Compound  Symmetry  System  Functional  Distance from the Pt atom to its nearest neighbour, O (charge -2) [Å]  Displacement of the Pt atom from the lattice site (charge -2) [Å]  Distance from the Pt atom to its nearest neighbour, O (charge -4) [Å]  Displacement of the Pt atom from the lattice site (charge -4) [Å]
ZrO2  Pca21  Pt on Zr's site  HSE  1.97  0.91  2.01  1.28